Simulation summary

Ho2Co2Al (Immm) was studied in r2SCAN, where its net moment without 4f moments equals 0.00 μB per formula unit.
HoCo2In (Pmma) was studied in r2SCAN, where its net moment without 4f moments equals 0.00 μB per formula unit.
orthorhombic terbium iron boride (Tb3FeB7) (Cmcm) was studied in r2SCAN, where its net moment without 4f moments equals 0.58 μB per formula unit, its magnetisation without 4f moments equals 0.053 T and its spin polarisation at Fermi level percent without 4f moments equals -13.
Within r2SCAN, tetragonal intermetallic SmCr4Al8 (I4/mmm) is found to have a net moment without 4f moments of 0.00 μB per formula unit.
Within r2SCAN, tetragonal samarium manganese silicide (SmMnSi) (P4/nmm) is found to have a net moment without 4f moments of 0.00 μB per formula unit.
Within r2SCAN, cubic intermetallic Ho4FeGa12 (Im-3m) is found to have a net moment without 4f moments of 1.85 μB per formula unit, a magnetisation without 4f moments of 0.070 T and a spin polarisation at Fermi level percent without 4f moments of -40.
Within r²SCAN+U, tetragonal Ba2NdCu2NbO8 (P4/mmm) is found to have a net moment without 4f moments of 0.00 μB per formula unit.
Within r2SCAN, Pr2Fe17N3 (R-3m) is found to have a net moment without 4f moments of 44.92 μB per formula unit, a magnetisation without 4f moments of 1.84 T and a spin polarisation at Fermi level percent without 4f moments of -1.
Within r2SCAN, PmMnOSe2 (P4/nmm) (remark: 4f levels left out) is found to have a net moment without 4f moments of 4 μB per formula unit, a magnetisation without 4f moments of 0.46 T and a spin polarisation at Fermi level percent without 4f moments of 100.
B2 DyZn was studied in r2SCAN, where its net moment without 4f moments equals 0.13 μB per formula unit, its magnetisation without 4f moments equals 0.034 T and its spin polarisation at Fermi level percent without 4f moments equals 7.
Pr3Si2 (P4/mbm) was studied in r2SCAN, where its net moment without 4f moments equals 0.75 μB per formula unit, its magnetisation without 4f moments equals 0.064 T and its spin polarisation at Fermi level percent without 4f moments equals 32.
Within r2SCAN, ErTiGe (P4/nmm) is found to have a net moment without 4f moments of 0.50 μB per formula unit, a magnetisation without 4f moments of 0.095 T and a spin polarisation at Fermi level percent without 4f moments of -33.